Relaxed structures from a DFT study of As on Ga's site at the P core of the perfect 60° dislocation in GaP (F-43m)

They can include metastable forms and reference structures, such as a clean host or a free molecule. Learned potentials proposed many of the starting structures, and made any amorphous part.

The defect in the dipole's cell (AsGa287P288), relaxed in r2SCAN:
576
Lattice="18.2202 -18.9769 -0.8794 21.7806 18.9769 0.4988 0 0 15.4207" pbc="T T T"
P 23.857 -0.417 -0.221
P 22.125 -3.567 0.005
Ga 17.623 -2.767 -0.009
Ga 24.34 -2.761 0.009
P 20.069 -6.723 0.145
Ga 22.286 -5.936 0.126
P 15.472 -3.602 0.071
P 19.82 -16.211 0.185
Ga 15.494 -15.414 0.242
Ga 22.104 -15.42 0.181
P 22.294 -13.045 0.211
Ga 24.571 -12.288 0.227
Ga 17.865 -12.248 0.24
P 17.906 -9.886 0.243
P 24.621 -9.888 0.211
Ga 20.123 -9.09 0.2
P 26.881 -6.658 0.192
Ga 15.637 -5.949 0.202
P 29.165 -3.299 0.177
P 15.649 -13.055 0.299
Ga 26.875 -9.085 0.254
Ga 29.132 -5.764 0.256
P 10.627 -0.636 0.285
Ga 13.527 -9.11 0.357
P 13.469 -6.782 0.36
Ga 11.177 -2.904 0.384
P 11.331 -9.89 0.479
Ga 31.617 -2.635 0.47
Ga 9.109 -6.126 0.584
P 38.874 -0.418 0.631
P 6.886 -6.781 0.688
P 9.096 -3.84 0.703
P 32.241 -0.312 0.705
Ga 34.552 0.427 0.664
Ga 4.942 -2.783 0.833
P 35.054 2.761 0.802
Ga 33.123 6.775 0.92
P 5.415 -0.475 1.017
Ga 7.699 0.264 1.008
Ga 1.151 0.421 1.004
P 8.193 2.533 1.02
Ga 30.906 3.816 0.964
P 30.899 6.111 1.02
P 28.75 3.008 1.117
Ga 28.673 9.884 1.12
P 10.975 5.828 1.204
Ga 26.505 6.811 1.196
P 13.159 9.11 1.238
P 26.467 9.134 1.214
P 24.346 5.951 1.308
Ga 13.203 6.698 1.292
P 19.883 9.082 1.332
Ga 15.411 9.896 1.308
Ga 22.097 9.885 1.306
P 22.141 12.243 1.334
P 15.459 12.283 1.311
Ga 24.355 13.055 1.293
P 15.677 2.734 1.44
As 10.985 3.316 1.351
Ga 24.473 3.602 1.367
P 17.717 5.92 1.367
Ga 19.931 6.717 1.36
Ga 17.728 13.044 1.352
P 17.912 15.41 1.411
P 24.503 15.405 1.369
Ga 20.197 16.217 1.417
P 13.887 -0.51 1.515
P 22.327 2.752 1.458
Ga 17.881 3.549 1.452
Ga 16.037 0.37 1.607
P 20.537 -0.422 1.686
P 27.164 -0.341 1.703
Ga 22.704 0.404 1.667
P 18.763 -3.572 1.939
Ga 20.95 -2.771 1.904
P 25.576 -3.517 1.979
Ga 14.351 -2.814 1.983
Ga 27.828 -2.659 2.033
Ga 29.071 0.873 1.96
Ga 18.767 -15.405 2.124
Ga 21.193 -12.249 2.14
P 21.243 -9.876 2.13
Ga 23.484 -9.095 2.128
P 16.747 -6.738 2.13
P 23.449 -6.712 2.069
Ga 18.938 -5.932 2.065
Ga 25.686 -5.903 2.095
P 16.523 -16.23 2.158
P 18.949 -13.041 2.161
Ga 14.598 -12.234 2.24
P 28.006 -9.936 2.193
Ga 16.81 -9.09 2.175
P 30.267 -6.619 2.214
P 14.614 -9.894 2.269
Ga 12.37 -6.015 2.303
P 12.251 -3.693 2.291
Ga 10.231 -9.15 2.429
Ga 32.556 -5.884 2.354
P 32.709 -3.496 2.405
P 10.204 -6.846 2.486
Ga 35.056 -2.751 2.465
Ga 5.848 -5.964 2.64
P 35.561 -0.415 2.581
Ga 37.847 0.405 2.57
P 5.93 -3.629 2.734
Ga 8.143 -2.955 2.666
Ga 31.359 0.695 2.676
Ga 34.097 3.648 2.749
P 34.176 5.976 2.827
P 2.174 -0.402 2.931
P 31.896 2.966 2.861
P 8.752 -0.684 2.95
Ga 4.461 0.403 2.961
P 4.942 2.742 3.001
Ga 7.288 3.429 2.977
P 7.469 5.841 3.029
Ga 29.808 6.842 2.97
P 29.778 9.149 3.026
Ga 27.653 3.766 3.065
P 27.614 6.076 3.107
Ga 9.758 6.599 3.119
Ga 12.014 9.922 3.145
Ga 23.241 6.742 3.24
P 16.537 9.093 3.244
P 23.193 9.095 3.226
Ga 25.386 9.916 3.158
P 25.416 12.254 3.204
Ga 12.667 0.226 3.349
P 12.376 2.625 3.288
P 25.578 2.804 3.301
P 14.35 5.903 3.251
P 21.053 5.925 3.293
Ga 16.578 6.715 3.286
Ga 18.774 9.877 3.261
P 18.828 12.246 3.277
Ga 21.067 13.046 3.272
P 21.25 15.407 3.336
Ga 23.496 16.237 3.316
P 19.027 2.752 3.408
Ga 14.554 3.521 3.368
Ga 21.209 3.564 3.374
P 17.21 -0.425 3.581
P 23.856 -0.416 3.635
Ga 19.383 0.395 3.578
Ga 25.985 0.479 3.585
Ga 17.625 -2.768 3.847
P 15.474 -3.603 3.929
P 22.124 -3.567 3.861
Ga 24.34 -2.761 3.864
P 19.82 -16.211 4.049
Ga 22.103 -15.417 4.047
P 20.069 -6.722 4
P 26.882 -6.66 4.044
Ga 22.286 -5.936 3.981
P 29.164 -3.298 4.032
Ga 15.494 -15.413 4.098
P 22.298 -13.044 4.066
Ga 24.58 -12.295 4.072
Ga 17.865 -12.246 4.096
P 17.906 -9.884 4.098
P 24.625 -9.893 4.062
Ga 20.123 -9.089 4.055
Ga 26.88 -9.089 4.104
Ga 15.637 -5.95 4.058
Ga 29.132 -5.763 4.111
P 10.652 -0.619 4.094
P 15.649 -13.054 4.154
Ga 13.526 -9.11 4.21
P 13.469 -6.781 4.212
Ga 11.179 -2.895 4.239
P 11.331 -9.89 4.333
Ga 31.617 -2.634 4.326
Ga 9.11 -6.117 4.439
P 6.889 -6.778 4.544
P 38.874 -0.419 4.49
Ga 34.552 0.428 4.52
P 9.096 -3.828 4.555
P 32.241 -0.312 4.561
Ga 4.981 -2.749 4.687
P 35.053 2.762 4.658
Ga 30.904 3.816 4.818
Ga 33.122 6.775 4.775
P 5.519 -0.432 4.875
Ga 7.88 0.295 4.874
Ga 1.151 0.421 4.866
P 8.491 2.632 4.913
P 30.898 6.111 4.875
P 28.749 3.008 4.971
Ga 28.674 9.887 4.976
Ga 10.932 3.317 5.085
P 10.899 5.769 5.067
Ga 13.144 6.661 5.145
Ga 26.506 6.812 5.052
P 13.141 9.085 5.092
P 26.469 9.135 5.07
Ga 24.366 13.068 5.148
Ga 24.474 3.602 5.224
P 17.719 5.921 5.227
P 24.347 5.952 5.164
Ga 19.932 6.72 5.218
P 19.886 9.085 5.189
Ga 15.396 9.88 5.163
Ga 22.1 9.89 5.162
P 15.452 12.271 5.167
P 22.15 12.25 5.189
Ga 17.723 13.037 5.208
P 24.532 15.423 5.224
P 15.696 2.732 5.326
P 22.328 2.752 5.317
Ga 17.893 3.551 5.329
P 17.91 15.406 5.267
Ga 20.195 16.215 5.274
P 13.886 -0.51 5.38
P 20.537 -0.422 5.544
Ga 16.038 0.369 5.468
Ga 22.704 0.405 5.524
P 27.163 -0.341 5.558
P 18.762 -3.571 5.796
P 25.576 -3.518 5.834
Ga 14.353 -2.812 5.842
Ga 20.95 -2.771 5.76
Ga 29.07 0.873 5.814
P 23.45 -6.713 5.923
Ga 18.937 -5.931 5.92
Ga 25.686 -5.904 5.948
Ga 27.828 -2.659 5.888
P 16.522 -16.228 6.015
Ga 18.766 -15.403 5.981
P 18.95 -13.039 6.016
Ga 21.194 -12.246 5.993
P 21.243 -9.874 5.985
Ga 16.809 -9.088 6.03
Ga 23.486 -9.097 5.98
P 16.746 -6.736 5.986
Ga 14.597 -12.232 6.095
P 14.614 -9.892 6.123
P 28.002 -9.925 6.053
P 30.267 -6.619 6.069
P 12.253 -3.696 6.141
Ga 12.371 -6.017 6.155
Ga 32.555 -5.886 6.209
Ga 10.231 -9.15 6.283
P 10.204 -6.845 6.34
P 32.708 -3.497 6.26
Ga 35.055 -2.751 6.32
P 35.56 -0.415 6.437
Ga 37.846 0.406 6.426
Ga 5.847 -5.964 6.495
Ga 8.141 -2.965 6.524
Ga 31.357 0.695 6.53
P 5.929 -3.628 6.593
Ga 34.093 3.649 6.602
P 31.894 2.967 6.715
P 34.175 5.977 6.682
P 8.759 -0.698 6.843
P 2.2 -0.399 6.779
Ga 4.498 0.408 6.801
P 5.007 2.748 6.833
Ga 29.809 6.842 6.825
Ga 7.373 3.465 6.852
Ga 27.655 3.766 6.921
P 7.47 5.865 6.893
P 29.778 9.149 6.881
P 27.615 6.076 6.962
Ga 9.754 6.617 6.972
Ga 12.011 9.921 6.999
Ga 25.386 9.916 7.013
P 12.183 2.612 7.068
P 14.315 5.887 7.097
P 21.053 5.924 7.15
Ga 16.555 6.699 7.136
Ga 23.241 6.742 7.097
P 16.526 9.081 7.098
P 23.193 9.095 7.082
Ga 18.766 9.871 7.115
P 18.826 12.241 7.132
P 25.416 12.255 7.06
Ga 21.067 13.045 7.126
Ga 12.624 0.241 7.188
P 25.58 2.804 7.157
Ga 14.423 3.497 7.178
Ga 21.213 3.564 7.237
P 21.257 15.407 7.189
Ga 23.506 16.24 7.167
P 19.033 2.75 7.275
P 17.207 -0.425 7.442
Ga 19.382 0.393 7.436
Ga 25.986 0.479 7.441
P 23.857 -0.417 7.49
P 22.125 -3.567 7.716
Ga 17.624 -2.767 7.704
Ga 24.34 -2.762 7.719
Ga 22.287 -5.936 7.836
P 15.473 -3.602 7.788
P 19.843 -16.209 7.891
Ga 15.484 -15.41 7.949
Ga 22.138 -15.417 7.884
P 22.298 -13.042 7.919
Ga 24.573 -12.286 7.935
Ga 17.864 -12.242 7.949
P 24.623 -9.887 7.919
Ga 20.122 -9.086 7.909
P 20.068 -6.72 7.856
P 26.881 -6.656 7.901
Ga 15.637 -5.949 7.915
P 29.164 -3.299 7.887
P 15.647 -13.051 8.008
P 17.905 -9.881 7.953
Ga 26.877 -9.081 7.961
Ga 29.132 -5.763 7.966
P 10.655 -0.653 7.972
Ga 13.527 -9.11 8.066
P 13.469 -6.781 8.067
Ga 11.182 -2.921 8.095
P 11.331 -9.89 8.188
Ga 31.615 -2.635 8.18
Ga 9.108 -6.125 8.294
P 38.883 -0.419 8.34
P 6.886 -6.781 8.399
P 9.093 -3.838 8.413
P 32.237 -0.312 8.415
Ga 34.547 0.428 8.373
Ga 4.979 -2.749 8.546
P 35.046 2.762 8.511
Ga 33.122 6.775 8.63
P 5.513 -0.43 8.736
Ga 7.864 0.297 8.749
Ga 1.166 0.422 8.711
Ga 30.906 3.816 8.674
P 30.899 6.111 8.73
P 8.483 2.63 8.804
P 28.75 3.007 8.827
Ga 28.673 9.884 8.831
P 10.886 5.77 8.924
Ga 26.507 6.811 8.907
P 13.137 9.082 8.947
P 26.468 9.134 8.925
Ga 10.907 3.312 8.961
P 24.348 5.951 9.019
Ga 13.13 6.657 8.999
P 19.88 9.081 9.043
Ga 15.392 9.876 9.017
Ga 22.096 9.887 9.016
P 22.148 12.248 9.044
P 15.451 12.269 9.021
Ga 24.364 13.067 9.003
P 15.628 2.73 9.148
Ga 24.477 3.602 9.081
P 17.704 5.916 9.077
Ga 19.922 6.714 9.07
Ga 17.723 13.036 9.062
P 17.913 15.405 9.12
P 24.53 15.422 9.08
Ga 20.199 16.215 9.126
P 13.863 -0.503 9.227
P 22.333 2.75 9.174
Ga 17.846 3.545 9.166
Ga 16.016 0.371 9.319
P 20.537 -0.424 9.4
P 27.165 -0.342 9.413
Ga 22.705 0.403 9.38
Ga 20.95 -2.772 9.616
P 18.762 -3.571 9.653
P 25.577 -3.517 9.69
Ga 14.345 -2.804 9.694
Ga 27.829 -2.659 9.743
Ga 29.071 0.873 9.671
Ga 18.756 -15.402 9.814
Ga 21.191 -12.243 9.845
P 21.242 -9.872 9.838
Ga 23.484 -9.094 9.837
P 16.745 -6.734 9.844
P 23.45 -6.711 9.779
Ga 18.937 -5.931 9.777
Ga 25.686 -5.903 9.805
P 16.516 -16.229 9.858
P 18.947 -13.039 9.866
P 27.999 -9.922 9.91
Ga 16.809 -9.087 9.887
P 30.266 -6.619 9.924
Ga 14.598 -12.232 9.95
P 14.613 -9.892 9.98
Ga 12.372 -6.023 10.013
P 12.253 -3.704 10.002
Ga 10.231 -9.153 10.138
Ga 32.554 -5.886 10.063
P 32.708 -3.498 10.113
P 10.204 -6.85 10.194
Ga 35.055 -2.752 10.172
P 35.559 -0.416 10.287
Ga 37.844 0.405 10.271
Ga 5.846 -5.966 10.35
P 5.928 -3.63 10.45
Ga 8.14 -2.969 10.381
Ga 31.359 0.696 10.387
Ga 34.095 3.65 10.459
P 34.175 5.977 10.537
P 2.194 -0.4 10.634
P 31.895 2.967 10.572
P 8.752 -0.702 10.708
Ga 4.488 0.409 10.661
P 4.992 2.749 10.694
Ga 7.352 3.468 10.728
Ga 29.809 6.841 10.681
P 29.778 9.147 10.736
Ga 27.657 3.765 10.777
P 7.462 5.868 10.753
P 27.615 6.075 10.818
Ga 9.746 6.622 10.824
Ga 23.239 6.74 10.949
P 23.192 9.093 10.936
Ga 12.009 9.921 10.853
Ga 25.384 9.914 10.867
P 25.415 12.254 10.915
Ga 12.615 0.244 11.05
P 12.165 2.614 10.956
P 25.582 2.803 11.012
Ga 14.408 3.496 11.037
P 14.311 5.887 10.95
P 21.05 5.923 11
Ga 16.551 6.698 10.99
P 16.524 9.08 10.953
Ga 18.765 9.869 10.97
P 18.825 12.24 10.986
Ga 21.066 13.044 10.981
P 21.255 15.406 11.044
Ga 23.503 16.239 11.022
P 19.016 2.749 11.111
Ga 21.201 3.562 11.082
P 17.197 -0.423 11.292
P 23.859 -0.418 11.345
Ga 19.373 0.394 11.288
Ga 25.988 0.478 11.296
P 15.466 -3.593 11.643
P 22.125 -3.568 11.572
Ga 17.62 -2.765 11.558
Ga 24.341 -2.762 11.575
P 19.8 -16.211 11.732
Ga 22.071 -15.412 11.715
P 20.069 -6.722 11.711
Ga 22.287 -5.937 11.692
P 29.165 -3.298 11.742
Ga 15.494 -15.413 11.804
P 22.29 -13.041 11.771
Ga 24.57 -12.285 11.797
Ga 17.865 -12.247 11.804
P 17.906 -9.885 11.808
P 24.621 -9.886 11.776
Ga 20.123 -9.089 11.766
Ga 26.876 -9.083 11.82
P 26.881 -6.657 11.758
Ga 15.634 -5.943 11.771
Ga 29.132 -5.763 11.821
P 10.649 -0.654 11.836
P 15.648 -13.054 11.863
Ga 13.527 -9.111 11.923
P 13.469 -6.782 11.926
P 11.332 -9.89 12.044
Ga 11.178 -2.922 11.952
Ga 31.617 -2.634 12.034
Ga 9.108 -6.13 12.148
P 38.868 -0.42 12.191
Ga 34.552 0.428 12.228
P 6.885 -6.784 12.253
P 9.092 -3.845 12.268
P 32.241 -0.312 12.27
Ga 4.976 -2.753 12.403
P 35.053 2.762 12.366
Ga 30.907 3.816 12.53
Ga 33.123 6.775 12.486
P 5.502 -0.434 12.593
Ga 7.854 0.295 12.614
Ga 1.143 0.419 12.558
P 30.899 6.111 12.586
P 8.445 2.634 12.68
P 28.751 3.008 12.684
Ga 28.672 9.881 12.685
Ga 10.87 3.331 12.84
P 10.887 5.777 12.777
Ga 26.505 6.809 12.761
P 13.138 9.084 12.802
P 26.466 9.132 12.779
Ga 24.473 3.601 12.932
P 17.712 5.918 12.927
P 24.346 5.95 12.873
Ga 13.137 6.661 12.854
Ga 19.928 6.716 12.923
P 19.883 9.082 12.896
Ga 15.394 9.878 12.872
Ga 22.098 9.888 12.871
P 22.147 12.248 12.899
P 15.45 12.27 12.875
Ga 17.722 13.036 12.916
Ga 24.363 13.066 12.858
P 24.527 15.421 12.935
P 15.644 2.733 12.995
P 22.327 2.751 13.022
Ga 17.859 3.547 13.015
P 17.908 15.404 12.974
Ga 20.192 16.213 12.979
P 13.856 -0.485 13.093
Ga 16.018 0.373 13.177
Ga 22.703 0.403 13.232
P 20.536 -0.423 13.25
P 27.165 -0.342 13.269
P 18.761 -3.572 13.505
P 25.577 -3.517 13.545
Ga 20.949 -2.772 13.47
Ga 29.072 0.873 13.526
P 23.449 -6.712 13.635
Ga 18.937 -5.932 13.631
Ga 14.342 -2.795 13.553
Ga 27.829 -2.659 13.599
P 16.522 -16.23 13.72
Ga 18.766 -15.405 13.683
P 18.948 -13.041 13.725
Ga 21.191 -12.249 13.704
P 21.243 -9.876 13.695
Ga 16.81 -9.09 13.741
Ga 23.484 -9.095 13.694
P 16.746 -6.737 13.696
Ga 25.686 -5.903 13.661
Ga 14.599 -12.234 13.806
P 14.614 -9.894 13.836
P 28 -9.93 13.769
P 30.266 -6.619 13.779
Ga 12.371 -6.019 13.87
Ga 32.556 -5.885 13.918
P 12.252 -3.699 13.859
Ga 10.231 -9.152 13.994
P 32.709 -3.497 13.969
Ga 35.056 -2.751 14.029
P 10.204 -6.848 14.051
P 35.561 -0.415 14.145
Ga 37.847 0.405 14.132
Ga 5.845 -5.969 14.204
Ga 8.139 -2.974 14.235
Ga 31.36 0.695 14.241
P 5.925 -3.636 14.305
Ga 34.098 3.648 14.314
P 31.898 2.966 14.427
P 34.176 5.976 14.393
P 2.163 -0.404 14.482
Ga 4.444 0.403 14.5
P 4.891 2.745 14.511
Ga 29.809 6.841 14.536
P 8.731 -0.71 14.571
Ga 7.207 3.442 14.562
Ga 27.654 3.766 14.632
P 7.451 5.848 14.609
P 29.778 9.148 14.592
P 27.614 6.076 14.673
Ga 9.743 6.606 14.673
Ga 12.012 9.921 14.71
Ga 25.384 9.913 14.722
P 12.242 2.657 14.82
P 14.338 5.904 14.801
Ga 16.574 6.709 14.843
Ga 23.24 6.74 14.804
P 16.533 9.089 14.808
P 23.191 9.093 14.791
Ga 18.771 9.874 14.824
P 18.825 12.243 14.841
P 25.413 12.251 14.77
Ga 21.065 13.044 14.835
Ga 12.615 0.239 14.937
P 25.578 2.804 14.866
Ga 14.481 3.523 14.901
Ga 21.207 3.563 14.935
P 21.051 5.924 14.856
P 21.247 15.405 14.897
Ga 23.492 16.234 14.874
P 19.024 2.75 14.963
P 17.207 -0.425 15.142
Ga 19.381 0.394 15.14
Ga 25.986 0.479 15.151
